{"compound": "Ba2RuRhGe2", "space_group": "P-4m2", "system": "neutral Ge-on-Rh antisite, 24-atom cell", "method": "vdW-DF2", "density of states N(E) averaged over approximately EF ± 0.4 eV [states/eV per atom]": 0.690}
{"compound": "PbPd3Mg2", "space_group": "C2/m, No. 12", "method": "r²SCAN+rVV10+SOC", "density of states N(E) averaged over approximately EF ± 0.4 eV [states/eV per atom]": 0.359}
{"compound": "Al9Cu2Ir", "space_group": "P4/mmm, No. 123", "system": "Zn substitutional on Al (site 4 of 4), site fraction 1/36", "method": "r²SCAN", "density of states N(E) averaged over approximately EF ± 0.4 eV [states/eV per atom]": 0.315}
{"compound": "Al2Mg6Sr", "space_group": "P4/mmm, No. 123", "system": "Y substitutional on Sr, site fraction 1/4", "method": "GGA-PBEsol", "density of states N(E) averaged over approximately EF ± 0.4 eV [states/eV per atom]": 0.433}